{"compound": "In2NAs", "space_group": "P-4m2", "system": "biaxially strained by -1.6% in the (001) plane", "method": "HSE06 hybrid DFT", "density of states within about 0.2 eV of the Fermi level [states/eV per atom]": 0.131}
{"compound": "CdZr2Au3", "space_group": "P4/mmm", "method": "HSE06 hybrid DFT", "energy of formation [eV/atom]": -0.44}
{"compound": "Rb2CdZrO4", "space_group": "I-4", "method": "DFT (PBEsol)", "hole mass (harmonic mean over directions) [m_e]": 3.012, "shear modulus (Hill average) [GPa]": 11.59, "Young's modulus (Hill average) [GPa]": 31.68, "elastic constant C11 [GPa]": 88.44, "elastic constant C12 [GPa]": 34.43}
{"compound": "magnesium sulfide (MgS)", "space_group": "P4_2/mnm", "method": "GW (G0W0@r2SCAN)", "calculated smallest direct gap [eV]": 5.404}